Calculated properties

According to r2SCAN+rVV10, HCl on clean Al(111) (coverage 0.91 per nm², reacted: split into Cl (on Al) and H (on Al), 1 Cl-H bond opened) (remark: this method missed its lab check; other products may be lower) has an energy change on reactive adsorption of the gas-phase molecule (negative if exothermic) of -1.10 eV.
At the DFT (r2SCAN) level, an O vacancy in a stack of monoclinic HfO2(010) between Mo(110) electrodes with 5.6 more O per nm² (9.9 Å from the electrode's outer plane at interface 2, in the monoclinic HfO2, at a site bonded to 3 Hf, 9.4×10¹³ per cm²) (remark: one site in one model; another charge is nearly as low) shows a charge state q(E$_{F}$ = E$_{F}$,electrode) of 1 e, a number of electrons the electrode gains from the defect, from Bader analysis of 0.37 and a shortest distance across the vacancy, Hf-Hf of 3.43 angstrom.
According to LAK on r2SCAN geometries, a Zn atom (bonded to 4 O; 2.38 Å from the defect) at an O vacancy holding two H (charge +2; as one H on metal and a hydroxyl; the missing O was bonded to 2 Ga and 1 Zn; nearest metals Ga at 1.8 Å, Zn at 2.0 Å, Ga at 2.7 Å, Zn at 3.1 Å and Zn at 3.6 Å) in low-density amorphous InGaZnO$_{4}$ (5.24 g/cm³) (remark: such values missed their lab check; a learned potential made the glass) has a ⁶⁷Zn quadrupole coupling constant (C_Q) of -29.7 MHz.
At the r2SCAN+rVV10 + transition-state theory with a kT/h prefactor level, an N dangling bond (backed by three Ga) near the interface of SiO2 on the polar faces of GaN (1.0 Å into the GaN from interface 2, the N face, (000-1), of GaN against SiO2, total charge 0, reaction: N• + H2 → N-H + H) (remark: one path at one site in one model; the products have a lower arrangement; not checked against measurements) shows a log10 of the ZPE-corrected reverse rate constant in s⁻¹ at 125 °C of 2.0 and a log10 of the ZPE-corrected reverse rate constant in s⁻¹ at 400 °C of 6.7.
According to PBE0-D3(BJ)/SMD//B3LYP-D4, H$_{3}$PO$_{4}$ attack on SiF$_{3}$-F with Si–F cleavage in water (extra explicit waters: 3, etchant: 1 M, mechanism: associative) (remark: this method missed its lab check; the change with temperature is unreliable) has a log10 of the reaction rate per bond in 1/s from the Eyring equation at 80 °C with 1 M etchant of 5.0 and a log10 of the reaction rate per bond in 1/s from the Eyring equation at 160 °C with 1 M etchant of 4.9.
At the harmonic transition-state theory on RPBE//rev-vdW-DF2 level, the reaction MoH2Cp2* → MoH2(Cp)* + (Cp)* on Mo(110) precovered with 4.6 NH per nm² (1.75 nm² cell) (remark: may be too fast, as any rise to the separated fragments isn't counted) shows a log10 k$_{fwd}$ (s⁻¹) at 200 °C of 10.9, a log10 k$_{fwd}$ (s⁻¹) at 300 °C of 11.3, a log10 k$_{fwd}$ (s⁻¹) at 400 °C of 11.5 and a log10 of the reactive sticking probability at 300 °C, assuming no blocking by the layer of 0.0.
At the r2SCAN ΔSCF on HSE06 geometries level, an N atom (bonded to 4 Ga at 1.94 to 1.96 Å; 6.2 Å into the GaN from the interface at the N face (000-1) of GaN) in a stack of Al$_{2}$O$_{3}$/GaN(0001) (remark: atoms' shifts narrowly missed their lab check; one small model of the interface; the glass has partly ordered) shows a ΔBE(N 1s) vs. the GaN interior mean of 0.00 eV.
At the rev-vdW-DF2 level, Mo in place of one Si atom 2.5 Å below the Si-terminated tetragonal MoSi2(112) surface (remark: this method missed its lab check on pure metals) shows a formation energy of substitutional Mo on the Si site (referenced to the elemental solids) of 1.89 eV and a segregation energy relative to the equivalent site 4.4 Å below the surface (negative if this site is favored) of -0.34 eV.
According to rev-vdW-DF2, an adlayer of RuCp on Ru(10-15) (surface cell area 1.69 nm²) has a work function at a coverage of 2.4 per nm² of 3.87 eV, a layer-averaged Bader charge of the adsorbates at a surface density of 2.4 nm⁻² of 0.00 e, a work function at a coverage of 3.0 per nm² of 3.67 eV, a layer-averaged Bader charge of the adsorbates at a surface density of 3.0 nm⁻² of -0.05 e, a work function at a coverage of 3.5 per nm² of 3.68 eV and a layer-averaged Bader charge of the adsorbates at a surface density of 3.5 nm⁻² of -0.10 e.
According to DFT (r2SCAN), B on Si's site at the extrinsic stacking fault on (111) in SiC (No. 216) (charge state -1) has a Bader charge of B at the site nearest the fault plane of 1.75 e, a nearest-neighbour distance of B at the site closest to the fault plane of 1.766 angstrom, a Q$_{Bader}$(B), far from the fault of 1.74 e and a B nearest-neighbour distance far from the fault plane of 1.768 angstrom.
According to scalar-relativistic r2SCAN, an isolated Tc⁰–I⁰ atom pair (iodine projectile, technetium target at rest, energies in the laboratory system, classical scattering by the repulsive branch of the lowest state identified) (remark: not checked against measurements) has a nuclear stopping power per unit atomic number density at 230 eV of 627 eV Å², a nuclear stopping power per unit atomic number density at 689 eV of 1200 eV Å², a nuclear stopping power per unit atomic number density at 2296 eV of 2200 eV Å² and a nuclear stopping power per unit atomic number density at 6889 eV of 3580 eV Å².
According to HSE06 ΔSCF on r2SCAN+rVV10 geometries, a Cl atom (bonded to Al of the surface) of reacted SnCl4 (split into Cl3Sn (on Al and O) and Cl (on Al)) on bare α-Al$_{2}$O$_{3}$ (0001) substrate (at a coverage of 0.73/nm²) (remark: its lab check passed, but had no case like this; other products may be lower) has a Cl 2p3/2 core ionization energy (relative to the vacuum level of the surface with no adsorbate, calibrated using one experimental peak) of 202.96 eV.
At the r2SCAN-D4//ωB97X-D3(BJ) level, dissociative ionization of gaseous BCl$_{2}$(OSiH$_{3}$) to BCl$_{2}$⁺ + SiH$_{3}$O + 2e⁻ by electron impact (remark: not checked against measurements) shows a reaction threshold energy from thermochemistry at 0 K of 13.53 eV.
At the hybrid DFT (HSE06) level, the V_O+H complex in a-InGaO with In:Ga = 1:1 (averaged over 8 sites with neighbourhood 1 In + 2 Ga) (remark: a learned potential made the glass; not checked against measurements; leaves out levels buried in the valence band; some of its traps are shallow in r2SCAN, and may ionise in a larger cell) shows an occupied Kohn-Sham defect level with respect to the conduction band edge, charge -1 of -1.12 eV.
According to transition-state theory on r2SCAN+rVV10 (no better than guessing on published processes), the initial uptake of (diisopropylamino)silane after the inhibitor aniline (100 Pa; a full layer wherever it stays) on bare W(110) vs. a-SiO$_{2}$ (4.1 OH/nm²) (precursor pressure of 10 Pa) (remark: this method missed its lab check on sticking probabilities; first steps on ideal surfaces, not a film's selectivity; one patch of a glass that a learned potential made; the reference surface relaxed to a lower form; the slab has a lower form; this approach missed its lab check on selectivity; uptake on W(110) may be too high) has a log10 of the uptake rate ratio of W(110) to SiO$_{2}$ at 150 °C of 0.0, a log10 of the uptake rate ratio of W(110) to SiO$_{2}$ at 250 °C of 0.4 and a log10 of the uptake rate ratio of W(110) to SiO$_{2}$ at 350 °C of 1.2.
According to CCSD(T)//ωB97X-D3(BJ), the gas-phase dissociative ionization e⁻ + tBuCHO → tBu⁺ + HCO + 2 e⁻ (parent molecule: 2,2-dimethylpropanal) has a reaction threshold energy from thermochemistry at 0 K of 10.26 eV.